Task: estimate the HSE03 result for FeNi2O6Rh [No. 146].
Answer: theoretical widest gap near the Fermi level 1.057 eV, theoretical gap between filled and empty levels 0.294 eV and largest spin moment on one atom 4.075 μB

Q: What does r²SCAN+rVV10 give for Mg substituting for Cu in stannite-type Cu2Se4SnZn (1 out of 8)?
A: The theoretical widest gap near the Fermi level is 0.270 eV and the theoretical gap between filled and empty levels is 0.000 eV.
When undoped Cu2Se4SnZn (I-4) is measured, the band gap is 1.04 eV.

Q: What does rVV10 give for Ta substituting for vanadium in CaO6V2 [No. 12] (1 out of 6)?
A: The theoretical widest gap near the Fermi level is 2.760 eV and the theoretical gap between filled and empty levels is 2.760 eV.

Q: What does hybrid DFT (HSE06) give for Ag3SbTe4 [No. 31]?
A: The theoretical widest gap near the Fermi level is 0.836 eV and the theoretical gap between filled and empty levels is 0.248 eV.

Task: estimate the hybrid DFT (HSE06) result for ZnCr2SnO6 [R3].
Answer: theoretical widest gap near the Fermi level 3.943 eV, theoretical gap between filled and empty levels 3.943 eV and largest spin moment on one atom 2.629 μB

Task: estimate the HSE06+D3(BJ) result for Sb substituting for Te in Se3TeZn4 [No. 25] (1 out of 4).
Answer: theoretical widest gap near the Fermi level 1.294 eV and theoretical gap between filled and empty levels 0.000 eV

Q: What does mTASK give for Sr substituting for Ba (8-fold site) in Ba2O5Zr2 [No. 123] (1 out of 8)?
A: The theoretical widest gap near the Fermi level is 2.395 eV and the theoretical gap between filled and empty levels is 0.000 eV.

Task: estimate the HSE12s result for neutral antisite As on the Ga sublattice in Al3As3GaSb [No. 25] (simulation box of 32 atoms).
Answer: theoretical widest gap near the Fermi level 0.423 eV and theoretical gap between filled and empty levels 0.423 eV

Q: What does hybrid DFT (HSE06) give for monoclinic O4SiSr2?
A: The theoretical widest gap near the Fermi level is 6.326 eV and the theoretical gap between filled and empty levels is 6.326 eV.

Q: What does WC give for Fe substituting for Be in zinc-blende BeSe [F-43m] (1 in 27) (remark: doubtful)?
A: The theoretical widest gap near the Fermi level is 1.339 eV.
Experiment gives undoped BeSe (adamantine, F-43m) a band gap of 4.3 eV (300 K).

Q: What does hybrid DFT (HSE06) give for Cr3GaSe8Zn2 [No. 166] (remark: not the ground state)?
A: The theoretical widest gap near the Fermi level is 0.969 eV, the theoretical gap between filled and empty levels is 0.969 eV and the largest spin moment on one atom is 3.118 μB.

Task: estimate the HSEsol result for Cl6Fr2NaTl [No. 225].
Answer: theoretical widest gap near the Fermi level 3.119 eV and theoretical gap between filled and empty levels 3.119 eV

Task: estimate the PBE0 result for Fe substituting for W in scheelite CaO4W (x_Fe = 12.5%).
Answer: theoretical widest gap near the Fermi level 4.283 eV, theoretical gap between filled and empty levels 4.283 eV, net spin moment of the cell 2 μB and largest spin moment on one atom 1.520 μB

Task: estimate the DFT (r2SCAN) result for Zn substituting for In (site 2 of 2) in Cl6CsIn2Y [No. 146] (1 out of 6).
Answer: theoretical widest gap near the Fermi level 0.998 eV and theoretical gap between filled and empty levels 0.759 eV

Task: estimate the DSH result for As substituting for Sb in InMg2N4Sb [No. 31] (1 out of 4).
Answer: theoretical widest gap near the Fermi level 2.894 eV and theoretical gap between filled and empty levels 2.894 eV

Q: What does hybrid DFT (HSE06) give for a neutral Cd vacancy in Pb2CdTe3 [P-3m1] (24-atom cell)?
A: The theoretical widest gap near the Fermi level is 0.429 eV.

Q: What does r²SCAN0 give for Cd2Hg2SSe3 [No. 6]?
A: The theoretical widest gap near the Fermi level is 1.458 eV and the theoretical gap between filled and empty levels is 1.458 eV.

Task: estimate the hybrid DFT (HSE06) result for I substituting for Se (next to 3 Cu and 1 Hf) in Cu2HfSe2Te [No. 2] (1 out of 8).
Answer: theoretical widest gap near the Fermi level 0.689 eV and theoretical gap between filled and empty levels 0.000 eV

Q: What does hybrid DFT (HSE06) give for P substituting for O (site 1 of 3) in FInO4W [No. 12] (1 out of 16)?
A: The theoretical widest gap near the Fermi level is 1.981 eV, the theoretical gap between filled and empty levels is 1.981 eV, the net spin moment of the cell is 1 μB and the largest spin moment on one atom is 0.467 μB.

Task: estimate the HSE06+D3(BJ) result for a neutral Bi vacancy in MgBi2Te4 [R-3m] (28-atom cell) (remark: doubtful: the moment doesn't fit the electron count, so bands are partly filled on this k-mesh).
Answer: theoretical widest gap near the Fermi level 1.028 eV, theoretical gap between filled and empty levels 0.000 eV, net spin moment of the cell 2.5 μB and largest spin moment on one atom 0.472 μB

Task: estimate the DFT (r2SCAN) result for Sb substituting for Ir in Cs2F6IrK [No. 225] (1 out of 4).
Answer: theoretical widest gap near the Fermi level 2.988 eV and theoretical gap between filled and empty levels 2.988 eV

Task: estimate the GW (G0W0 from r²SCAN) result for In2Al4P5Sb [Cm].
Answer: theoretical widest gap near the Fermi level 1.075 eV and theoretical gap between filled and empty levels 1.075 eV

Task: estimate the DFT-PBEsol result for a neutral Se-on-Ga antisite (next to 1 Ga, 1 S and 2 Se) in a sheet of Ga2SeS (32-atom cell).
Answer: theoretical widest gap near the Fermi level 0.851 eV and theoretical gap between filled and empty levels 0.319 eV

Task: estimate the DFT (LDA) result for Br2HY [No. 160].
Answer: theoretical widest gap near the Fermi level 3.326 eV and theoretical gap between filled and empty levels 3.326 eV